First-principles data

compound & symmetry & system & method & remark & result \\
\hline
ordered Mg₀.₇₅Zn₀.₂₅O(100) slab & Imm2 & 3.5 Å thick layer & DFT-HSE06 & - & computed band gap 3.77 eV \\
ScTlGeBr₆(112̄0) slab & P312 & 10.5 Å thick layer & HISS+SOC & - & electron affinity 3.27 eV \\
Mo4Ni3 & P6/mmm & - & BEEF-vdW & - & E_f 0.03 eV/atom \\
MnFe₃Co₂(010) slab & Cmmm & 11.9 Å thick layer & DFT-HSE06 & doubtful: it includes the strain energy of another functional's geometry & E_surf 2.46 J m-2 \\
Y₃Pt₂AgIn₃ & P6̄2m & - & TM & - & mean density of states in a window of roughly ±0.2 eV centred on EF 0.532 states/eV per atom \\
Mg₂Hf₂Ti(110) slab & I4/mmm & 6.4 Å thick layer & DFT-HSE06 & doubtful: it includes the strain energy of another functional's geometry & E_surf 1.54 J m-2 \\
NbRhAu(100) slab & I4mm & 8.4 Å thick layer & DFT (LDA) & - & computed band gap 0.00 eV \\
Ag₃Cu₂(101) slab & P4/nmm & 8.4 Å thick layer & MACE-MPA-0 (machine-learned potential) & - & E_surf 0.99 J m-2 \\
BaAgO₂ & P4/mmm & calcium atom occupying a barium lattice site (Ca(Ba)), with 12.5% calcium & DFT-PBEsol & - & mean density of states in a window of roughly ±0.4 eV centred on EF 0.205 states/eV per atom \\
Sc₃Ir₂Co & P3̄m1 & neutral iridium vacancy (V(Ir)) (site 2 of 3), simulation box of 36 atoms & vdW-DF2 & - & mean density of states in a window of roughly ±0.4 eV centred on EF 0.465 states/eV per atom; M_tot per cell 0.015 Bohr magnetons; highest spin moment of any atom 0.005 Bohr magnetons \\
RhNi₃(100) slab & I4/mmm & 5.3 Å thick layer & DFT-HSE06 & doubtful: the cells may be in different spin or electronic states, so their differences needn't come from the stated change & net magnetic moment μ 0.99 μ_B/atom \\
lanthanum orthoantimonate(001) slab & C2/c & 10.2 Å thick layer & DFT-HSE06 & - & E_surf 1.07 J m-2 \\